First-principles data

the InCl(OSiH3) + Cl⁺ + 2e⁻ channel in the electron ionization of gas-phase InCl2(OSiH3) was studied in B2GP-PLYP-D3(BJ)//ωB97X-D3(BJ) (remark: not checked against measurements), where its thermochemical threshold at 0 K equals 16.50 eV. dissociative electron capture by gaseous InOI to give InO⁻ and atomic iodine was studied in PBE0-D3(BJ)//ωB97X-D3(BJ) (remark: not checked against measurements), where its thermochemical threshold at 0 K equals 0.10 eV. the gas-phase dissociative electron attachment e⁻ + GeHMe3 → GeMe3⁻ + H was studied in ωB97M-V//ωB97X-D3(BJ) (remark: not checked against measurements), where its thermochemical threshold at 0 K equals 2.39 eV. the gas-phase ion-pair formation e⁻ + SnH2Et2 → SnH2Et⁻ + C2H5⁺ + e⁻ was studied in PBE0-D3(BJ)//ωB97X-D3(BJ) (remark: not checked against measurements), where its thermochemical threshold at 0 K equals 9.10 eV. the SiCl2Br + Br⁺ + 2e⁻ channel in the electron ionization of gas-phase SiCl2Br2 was studied in r2SCAN-D4//ωB97X-D3(BJ) (remark: not checked against measurements), where its thermochemical threshold at 0 K equals 15.57 eV. the gas-phase dissociative ionization e⁻ + La(SH) → La + SH⁺ + 2 e⁻ was studied in B2GP-PLYP-D3(BJ)//ωB97X-D3(BJ) (remark: not checked against measurements; spin-contaminated; an atom's spin-orbit lowering may be too small), where its thermochemical threshold at 0 K equals 14.20 eV. e + Ir(NO) → NO+ + Ir- + e (ion-pair production, gas phase) was studied in PBE0-D3(BJ)//ωB97X-D3(BJ) (remark: not checked against measurements; includes a large, rough spin-orbit shift), where its thermochemical threshold at 0 K equals 10.82 eV. the gas-phase dissociative electron attachment e⁻ + TiCpH2 → TiCpH⁻ + H was studied in CCSD(T)//ωB97X-D3(BJ) (remark: not checked against measurements; a ground state's spin is unsure), where its thermochemical threshold at 0 K equals 2.29 eV. the gas-phase dissociative electron attachment e⁻ + c-C4H7F → C4H6F⁻ (SMILES F[C]1CCC1) + H (parent molecule: fluorocyclobutane) was studied in ωB97M-V//ωB97X-D3(BJ) (remark: not checked against measurements), where its thermochemical threshold at 0 K equals 3.85 eV. the gas-phase dissociative electron attachment e⁻ + ZnEt(NHMe) → Zn(NHMe) + C2H5⁻ was studied in PBE0-D3(BJ)//ωB97X-D3(BJ) (remark: not checked against measurements), where its thermochemical threshold at 0 K equals 3.23 eV. Within PBE0-D3(BJ)//ωB97X-D3(BJ), dissociative electron capture by gaseous TiCl4(AsH3) to form the TiCl4⁻ anion and neutral AsH3 (remark: not checked against measurements) is found to have a thermochemical threshold at 0 K of -2.72 eV. Within r2SCAN-D4//ωB97X-D3(BJ), the gas-phase dissociative electron attachment e⁻ + Rh(acac)(cod) → Rh(cod)⁻ + acac (acac: acetylacetonato, cod: 1,5-cyclooctadiene) (remark: not checked against measurements; a ground state's spin is unsure) is found to have a thermochemical threshold at 0 K of 4.32 eV.